Simulation summary

Within HSE06, V_O–F complex near the a-Al2O3/a-InGaZn4O7 interface (a-InGaZn4O7 side of interface 1, d = 6.4 Å) (remark: one site in one model; not checked against measurements) is found to have an E_B, positive when bound, relative to interstitial F 7.0 Å deep in amorphous InGaZn4O7, E_F = E_CBM of amorphous InGaZn4O7 of 0.66 eV.